DFT results

1. orthorhombic zinc germanium nitride [#33]: r²SCAN+rVV10 K_0 190 GPa
2. Hf2CuAs [P21/m], (012) surface: r²SCAN surface formation energy 1.6 J/m^2
3. Pd5SiSb [P4/mmm]: r²SCAN K_0 168 GPa
4. Sc11Rh4Al9 [#65]: r²SCAN mass per unit volume 4.26 g/cc, energy above the convex hull of competing phases 23 meV/atom, crystal binding energy relative to isolated atoms 4.81 eV/atom, density of states at the Fermi level 0.47 per eV per atom